First-principles data

We ran DFT (LDA) on WMoS₂Se₂ (Cm, #8) (biaxially strained by -0.75% in the (100) plane) and found that its hole eff. mass (directional harmonic avg.) is 0.866 m_0. We ran DFT-PBEsol on a sheet of Sc2BiSbSe4Te2 (-1% biaxial strain in its plane) and found that its hole eff. mass (directional harmonic avg.) is 0.395 m_0, its strain energy per atom is 1.729 meV atom⁻¹ and its avg. in-plane σ2D (tension > 0) is -0.941 N/m.